DFT results

Formula, Functional, Remark, Result
decomposition of adsorbed CHCHCHCHC to adsorbed CHCHCHC and adsorbed CH on the Ru(0001) surface, harmonic transition-state theory on optB88-vdW//rev-vdW-DF2, the same calculation in rev-vdW-DF2 missed its lab check on barriers, "log10 kf(200 °C) in s⁻¹ 1.6; log10 kf(300 °C) in s⁻¹ 3.6; log10 kf(400 °C) in s⁻¹ 5.1; log10 of the reverse rate coefficient in s⁻¹ per surface site at 300 °C, for unit coverages of the reacting species 1.7"
the reaction HCOOH* → HCOO* + H* on Mo(111), harmonic transition-state theory on optB88-vdW//rev-vdW-DF2, the same calculation in rev-vdW-DF2 missed its lab check on barriers, "log10 kf(200 °C) in s⁻¹ 7.9; log10 kf(300 °C) in s⁻¹ 8.8; log10 kf(400 °C) in s⁻¹ 9.4; log10 of the reverse rate coefficient in s⁻¹ per surface site at 300 °C, for unit coverages of the reacting species -1.8; log10 of the reactive sticking coefficient at 300 °C 0.0"